First-principles data

| crystal | symmetry | functional | remark | K0 [GPa] |
|---|---|---|---|---|
| RhCuAl₂ | P4/mmm | DFT-HSE06 | - | 168 |
| CuPd2In3 | P4/mmm | DFT-PBEsol | - | 122 |
| BaAs | P-6m2 | PET-OMAD-S (machine-learned potential) | - | 32 |
| Ag2CdGeS2Se2 | Fmm2 | PET-OMAD-S (machine-learned potential) | - | 58 |
| BaSrCa₂As₂O | I4mm | DFT-PBEsol | - | 52 |
| Ba₂ZnIn | P4/mmm | DFT-HSE06 | - | 22 |
| CoRu₃Ni₄ | P4/mmm | DFT-r2SCAN | doubtful: the cell isn't fully relaxed | 247 |
| TaW₂Ru | C2/m | SevenNet-l3i5 (machine-learned potential) | - | 275 |